| compound | system | theory | remark | result |
|---|---|---|---|---|
| the gas-phase protolysis WCl2F3 + HF → WClF4 + HCl | - | PBE0-D3(BJ)//ωB97X-D3(BJ) | the same calculation in ωB97M-V missed its lab check on transition metals' reaction enthalpies; strong spin-orbit coupling is left out | enthalpy of reaction at 298 K -1.9 kJ mol⁻¹ |
| the gas-phase protolysis PtF6 + CH3CH2OH → Pt(CH3CH2O)F5 + HF | - | r²SCAN-D4//ωB97X-D3(BJ) | the same calculation in ωB97M-V missed its lab check on transition metals' reaction enthalpies; strong spin-orbit coupling is left out | enthalpy of reaction at 298 K -132.0 kJ mol⁻¹ |
| gas-phase oxidative addition of SiH2Cl2 to Mo(C6H6)(CO)2 to form MoH(SiHCl2)(C6H6)(CO)2 | - | r²SCAN-D4//ωB97X-D3(BJ) | the same calculation in ωB97M-V missed its lab check on transition metals' reaction enthalpies; the bond is only partly broken in the product | enthalpy of reaction at 298 K -166.4 kJ mol⁻¹ |
| reaction of SnCl2 with HBr to form SnBrCl and HCl in the gas phase | - | PBE0-D3(BJ)//ωB97X-D3(BJ) | - | enthalpy of reaction at 298 K -13.1 kJ mol⁻¹ |
| vapor-phase conversion of Al(C2H5)Cl2 and Zn(C2H5)2 into Al(C2H5)2Cl and Zn(C2H5)Cl by exchange of ligands | - | CCSD(T)//ωB97X-D3(BJ) | not checked against measurements | enthalpy of reaction at 298 K 1.0 kJ mol⁻¹ |
| gas-phase ligand exchange AlH(CH3)2 + Al(N(CH3)2)3 → Al(N(CH3)2)(CH3)2 + AlH(N(CH3)2)2 | - | PBE0-D3(BJ)//ωB97X-D3(BJ) | not checked against measurements | enthalpy of reaction at 298 K -21.0 kJ mol⁻¹ |
| vapor-phase conversion of WH2F4 and BH3 into WH3F3 and BH2F by exchange of ligands | - | PW6B95-D3(BJ)//ωB97X-D3(BJ) | not checked against measurements | enthalpy of reaction at 298 K -65.0 kJ mol⁻¹ |
| reaction of WHBr4 with H2 to form WH2Br3 and HBr in the gas phase | - | CCSD(T)//ωB97X-D3(BJ) | the same calculation in ωB97M-V missed its lab check on transition metals' reaction enthalpies; strong spin-orbit coupling is left out | enthalpy of reaction at 298 K 67.8 kJ mol⁻¹ |
| vapor-phase conversion of MoO2(CH3)Cl and Al(CH3)3 into MoO2(CH3)2 and Al(CH3)2Cl by exchange of ligands | - | CCSD(T)//ωB97X-D3(BJ) | not checked against measurements | enthalpy of reaction at 298 K -29.6 kJ mol⁻¹ |
| vapor-phase conversion of NiCl2 and SiH2I2 into NiClI and SiH2ClI by exchange of ligands | - | PBE0-D3(BJ)//ωB97X-D3(BJ) | not checked against measurements | enthalpy of reaction at 298 K -30.5 kJ mol⁻¹ |
| reaction of AlH(CH3)Cl with HCl to form AlHCl2 and CH4 in the gas phase | - | PW6B95-D3(BJ)//ωB97X-D3(BJ) | - | enthalpy of reaction at 298 K -156.1 kJ mol⁻¹ |
| gas-phase reaction Cu(acac) + NH3 → CuH(acac)(NH2) | acac: acetylacetonate | r²SCAN-D4//ωB97X-D3(BJ) | the same calculation in ωB97M-V missed its lab check on transition metals' reaction enthalpies; a species has a lower, rearranged form; a species is a high-lying triplet, not what would really form | enthalpy of reaction at 298 K 140.2 kJ mol⁻¹ |
| the gas-phase reaction CH3C(CH3)NCHCH2 → CH3C(CH3)N + CH2CH | - | rev-vdW-DF2//PBE0-D3(BJ) | not checked against measurements | reaction enthalpy at 298 K 368.0 kJ mol⁻¹ |
| gas-phase oxidative addition of SiHCl3 to RhCl(PF3) to form RhH(SiCl3)Cl(PF3) | - | PBE0-D3(BJ)//ωB97X-D3(BJ) | the same calculation in ωB97M-V missed its lab check on transition metals' reaction enthalpies | enthalpy of reaction at 298 K -185.9 kJ mol⁻¹ |
| protolysis reaction InF3(g) + (CH3)3CNH2(g) → In((CH3)3CNH)F2(g) + HF(g) | - | r²SCAN-D4//ωB97X-D3(BJ) | - | enthalpy of reaction at 298 K 19.7 kJ mol⁻¹ |
| reaction of IrH(CO)4 with HI to form IrI(CO)4 and H2 in the gas phase | - | r²SCAN-D4//ωB97X-D3(BJ) | the same calculation in ωB97M-V missed its lab check on transition metals' reaction enthalpies | enthalpy of reaction at 298 K -25.6 kJ mol⁻¹ |
| reaction of Ta(CH3O)2(OH)3 with H2O to form Ta(CH3O)(OH)4 and CH3OH in the gas phase | - | ωB97M-V//ωB97X-D3(BJ) | this method missed its lab check on transition metals' reaction enthalpies | enthalpy of reaction at 298 K 13.4 kJ mol⁻¹; ΔGr at 1 bar and 100 °C 6.5 kJ mol⁻¹; ΔGr at 1 bar and 200 °C 4.3 kJ mol⁻¹; ΔGr at 1 bar and 300 °C 2.0 kJ mol⁻¹; ΔGr at 1 bar and 400 °C -0.3 kJ mol⁻¹ |
| gas-phase oxidative addition of CH3OH to CoCl2 to form CoH(CH3O)Cl2 | - | ωB97M-V//ωB97X-D3(BJ) | this method missed its lab check on transition metals' reaction enthalpies; a species has a lower, rearranged form; a species is a high-lying doublet, not what would really form | enthalpy of reaction at 298 K 241.8 kJ mol⁻¹; ΔGr at 1 bar and 100 °C 294.7 kJ mol⁻¹; ΔGr at 1 bar and 200 °C 308.9 kJ mol⁻¹; ΔGr at 1 bar and 300 °C 323.0 kJ mol⁻¹; ΔGr at 1 bar and 400 °C 336.9 kJ mol⁻¹ |
| gas-phase reaction Rh(hfac)(CO)2 + Al(CH3)2Cl → RhCl(CO)2 + Al(hfac)(CH3)2 | hfac: hexafluoroacetylacetonate | r²SCAN-D4//ωB97X-D3(BJ) | not checked against measurements | enthalpy of reaction at 298 K -1.7 kJ mol⁻¹ |
| gas-phase oxygen transfer Ir(hfac)(CO)2 + N2O → IrO(hfac)(CO)2 + N2 | hfac: hexafluoroacetylacetonate | ωB97M-V//ωB97X-D3(BJ) | this method missed its lab check on transition metals' reaction enthalpies | enthalpy of reaction at 298 K 18.2 kJ mol⁻¹; ΔGr at 1 bar and 100 °C 13.0 kJ mol⁻¹; ΔGr at 1 bar and 200 °C 11.6 kJ mol⁻¹; ΔGr at 1 bar and 300 °C 10.1 kJ mol⁻¹; ΔGr at 1 bar and 400 °C 8.6 kJ mol⁻¹ |
| reaction of TaCl2F3 with HCl to form TaCl3F2 and HF in the gas phase | - | CCSD(T)//ωB97X-D3(BJ) | the same calculation in ωB97M-V missed its lab check on transition metals' reaction enthalpies | enthalpy of reaction at 298 K 27.9 kJ mol⁻¹ |
| gas-phase oxidative addition Ru(Me-amd)2(CO) + HI → RuH(Me-amd)2I(CO) | Me-amd: N,N'-dimethylacetamidinate | PBE0-D3(BJ)//ωB97X-D3(BJ) | the same calculation in ωB97M-V missed its lab check on transition metals' reaction enthalpies; the path may end in a higher isomer of the product | enthalpy of reaction at 298 K -90.4 kJ mol⁻¹ |
| Ta(CH3O)4(HCHO) + OH abstraction channel of the gas-phase O + Ta(CH3O)5 reaction | - | PBE0-D3(BJ)//ωB97X-D3(BJ) | the same calculation in ωB97M-V missed its lab check on transition metals' reaction enthalpies | enthalpy of reaction at 298 K -47.4 kJ mol⁻¹ |
| gas-phase silylation MoH2(EtCp)2 + SiH4 → MoH2(EtCp)(SiH3) + EtCpH | EtCpH: 1-ethylcyclopentadiene | r²SCAN-D4//ωB97X-D3(BJ) | not checked against measurements; an atom bridges the metal and another atom in the product | enthalpy of reaction at 298 K 251.5 kJ mol⁻¹ |
| gas-phase protolysis Al(CH3CH(CH3)O)(CH3)2 + CH3OH → Al(CH3CH(CH3)O)(CH3O)(CH3) + CH4 | - | PW6B95-D3(BJ)//ωB97X-D3(BJ) | - | enthalpy of reaction at 298 K -140.5 kJ mol⁻¹ |
| bimolecular gas-phase insertion step SiCl2 + RuOF4 → RuO(SiCl2F)F3 | - | CCSD(T)//ωB97X-D3(BJ) | the same calculation in ωB97M-V missed its lab check on transition metals' reaction enthalpies; a species has a lower, rearranged form | enthalpy of reaction at 298 K -375.9 kJ mol⁻¹ |